Computed values

DFT-HSE06 predicts that the As-Al pair (As_{Si}–Al_{Si}) in α-quartz SiO₂ (total magnetization (μB): 1 for q = +1, 0 for q = 0) (remark: such values missed their lab check) has an effective phonon energy (charge +1, along the +1/0 configuration coordinate) of 34 meV, a relaxation energy (charge 0, from the geometry of charge +1) of 1.30 eV, a Huang Rhys factor (charge 0, from the geometry of charge +1) of 23, an effective phonon energy (charge 0, along the +1/0 configuration coordinate) of 47 meV and an emission width at 0 K (electron capture at charge +1) of 0.71 eV.
DFT-r2SCAN gives the vacancy-Ca pair (V_{O}–Ca_{Ga}) in β-Ga₂O₃ in C2/m (4 O around the Ga site (mean 1.84 Å) and 3 Ga around the O site (mean 1.91 Å), M = 2 μ_B for charge +3, 1 μ_B for charge +2) (remark: one charge would lose its carrier to a band; such values missed their lab check) an effective phonon energy (charge +3, along the +3/+2 configuration coordinate) of 29 meV, a relaxation energy (charge +2, from the geometry of charge +3) of 0.81 eV, a Huang Rhys factor (charge +2, from the geometry of charge +3) of 18, an effective phonon energy (charge +2, along the +3/+2 configuration coordinate) of 36 meV and an emission width at 0 K (electron capture at charge +3) of 0.43 eV.
DFT-HSE06 gives a Ca-for-Sn substitution in tetragonal rutile SnO₂ (total magnetization (μB): 3 for q = +1, 2 for q = 0) (remark: the spin is unsure; such values missed their lab check) an effective phonon energy (charge +1, along the +1/0 configuration coordinate) of 26 meV, a relaxation energy (charge 0, from the geometry of charge +1) of 1.17 eV, a Huang Rhys factor (charge 0, from the geometry of charge +1) of 32 and an effective phonon energy (charge 0, along the +1/0 configuration coordinate) of 31 meV.
DFT-r2SCAN gives antisite Si on the Hf sublattice in zircon-type HfSiO₄ (total magnetization (μB): 1 for q = +1, 0 for q = 0) (remark: the same atoms are lower as another defect; such values missed their lab check) an effective phonon energy (charge +1, along the +1/0 configuration coordinate) of 27 meV, a relaxation energy (charge 0, from the geometry of charge +1) of 0.68 eV, a Huang Rhys factor (charge 0, from the geometry of charge +1) of 14, an effective phonon energy (charge 0, along the +1/0 configuration coordinate) of 33 meV and an emission width at 0 K (electron capture at charge +1) of 0.49 eV.
HISS predicts that a Mg-for-Al substitution in rhombohedral perovskite LaAlO₃ (total magnetization (μB): 3 for q = +2, 2 for q = +1) (remark: such values missed their lab check) has an effective phonon energy (charge +2, along the +2/+1 configuration coordinate) of 30 meV, a relaxation energy (charge +1, from the geometry of charge +2) of 1.59 eV, a Huang Rhys factor (charge +1, from the geometry of charge +2) of 40, an effective phonon energy (charge +1, along the +2/+1 configuration coordinate) of 35 meV and an emission width at 0 K (electron capture at charge +2) of 0.66 eV.
DFT-r2SCAN predicts that a vacancy of Sc in cubic Sc2O3 in Ia-3 (on the Sc site with 6 O neighbours at a mean 2.12 Å, net spin 0 μB at charge -1 and 1 μB at charge -2, in a metastable form at charge -2) (remark: one charge is never the lowest (negative U); one vibration describes it poorly; such values missed their lab check) has an effective phonon energy (charge -1, along the -1/-2 configuration coordinate) of 101 meV, a Huang Rhys factor (charge -2, from the geometry of charge -1) of 88 and an effective phonon energy (charge -2, along the -1/-2 configuration coordinate) of 41 meV.
DFT-r2SCAN predicts that a Pt interstitial defect in zinc-blende GaAs (total magnetization (μB): 1 for q = +1, 0 for q = 0) (remark: such values missed their lab check) has an effective phonon energy (charge +1, along the +1/0 configuration coordinate) of 8 meV, a relaxation energy (charge 0, from the geometry of charge +1) of 0.18 eV, a Huang Rhys factor (charge 0, from the geometry of charge +1) of 18, an effective phonon energy (charge 0, along the +1/0 configuration coordinate) of 9 meV and an emission width at 0 K (electron capture at charge +1) of 0.09 eV.
DFT-r2SCAN gives a Ga-for-Zr substitution in monoclinic ZrO₂ (total magnetization (μB): 1 for q = 0, 0 for q = -1) (remark: the same atoms are lower as another defect; such values missed their lab check) an effective phonon energy (charge 0, along the 0/-1 configuration coordinate) of 24 meV, a relaxation energy (charge -1, from the geometry of charge 0) of 1.02 eV, a Huang Rhys factor (charge -1, from the geometry of charge 0) of 25, an effective phonon energy (charge -1, along the 0/-1 configuration coordinate) of 35 meV and an emission width at 0 K (electron capture at charge 0) of 0.56 eV.
DFT-HSE06 gives an Al-for-Ti substitution in anatase (TiO₂) (total magnetization (μB): 1 for q = 0, 0 for q = -1) (remark: the same atoms are lower as another defect; such values missed their lab check) an effective phonon energy (charge 0, along the 0/-1 configuration coordinate) of 42 meV, a relaxation energy (charge -1, from the geometry of charge 0) of 1.57 eV, a Huang Rhys factor (charge -1, from the geometry of charge 0) of 28, an effective phonon energy (charge -1, along the 0/-1 configuration coordinate) of 52 meV and an emission width at 0 K (electron capture at charge 0) of 0.67 eV.
DFT-HSE06 predicts that a vacancy on the Se sublattice in zinc-blende ZnSe (total magnetization (μB): 1 for q = +1, 0 for q = 0) (remark: one charge is never the lowest (negative U); one vibration describes it poorly; such values missed their lab check) has an effective phonon energy (charge +1, along the +1/0 configuration coordinate) of 8 meV, a Huang Rhys factor (charge 0, from the geometry of charge +1) of 95 and an effective phonon energy (charge 0, along the +1/0 configuration coordinate) of 13 meV.
DFT-HSE06 predicts that the vacancy-La pair (V_{O}–La_{Zr}) in ordered Hf₀.₅Zr₀.₅O₂ in Pc (O position, neighbour shell 1 Hf + 2 Zr averaging 2.11 Å, spin moment 1 μB at q = +2, 0 μB at q = +1) (remark: such values missed their lab check) has an effective phonon energy (charge +2, along the +2/+1 configuration coordinate) of 28 meV, a relaxation energy (charge +1, from the geometry of charge +2) of 1.48 eV, a Huang Rhys factor (charge +1, from the geometry of charge +2) of 41, an effective phonon energy (charge +1, along the +2/+1 configuration coordinate) of 31 meV and an emission width at 0 K (electron capture at charge +2) of 0.62 eV.
DFT-HSE06 predicts that a Cd-for-Ti substitution in antiferrodistortive SrTiO₃ (total magnetization (μB): 1 for q = -1, 0 for q = -2) (remark: one charge is never the lowest (negative U); depends on the cell's size; may include a distortion of the host itself; such values missed their lab check) has an effective phonon energy (charge -1, along the -1/-2 configuration coordinate) of 20 meV, a relaxation energy (charge -2, from the geometry of charge -1) of 1.54 eV, a Huang Rhys factor (charge -2, from the geometry of charge -1) of 63, an effective phonon energy (charge -2, along the -1/-2 configuration coordinate) of 21 meV and an emission width at 0 K (electron capture at charge -1) of 0.53 eV.
DFT-HSE06 gives the Li-Li pair (Li_{Zn}–Li_{Zn}) in InGaZnO₄ in P2/m (ordered cations, spin moment of 1 μB in the +1 charge state and 0 μB in the 0 charge state) (remark: such values missed their lab check) an effective phonon energy (charge +1, along the +1/0 configuration coordinate) of 23 meV, a relaxation energy (charge 0, from the geometry of charge +1) of 1.26 eV, a Huang Rhys factor (charge 0, from the geometry of charge +1) of 41, an effective phonon energy (charge 0, along the +1/0 configuration coordinate) of 27 meV and an emission width at 0 K (electron capture at charge +1) of 0.45 eV.
HISS predicts that N on O's site in MgO in Fm-3m (net spin 1 μB at charge +2 and 2 μB at charge +1) (remark: one charge is never the lowest (negative U); a lower electronic state was found; one vibration describes it poorly; such values missed their lab check) has an effective phonon energy (charge +2, along the +2/+1 configuration coordinate) of 118 meV, a Huang Rhys factor (charge +1, from the geometry of charge +2) of 130, an effective phonon energy (charge +1, along the +2/+1 configuration coordinate) of 45 meV and an emission width at 0 K (electron capture at charge +2) of 0.72 eV.
HISS gives the H-F pair (Hᵢ–Fᵢ) in wurtzite GaN in P6₃mc (spin magnetic moments of 1 and 0 μB in charge states +1 and 0, respectively, metastable in charge state 0) (remark: the same atoms are lower as another defect; such values missed their lab check) an effective phonon energy (charge +1, along the +1/0 configuration coordinate) of 38 meV, a relaxation energy (charge 0, from the geometry of charge +1) of 2.20 eV, a Huang Rhys factor (charge 0, from the geometry of charge +1) of 43, an effective phonon energy (charge 0, along the +1/0 configuration coordinate) of 49 meV and an emission width at 0 K (electron capture at charge +1) of 0.38 eV.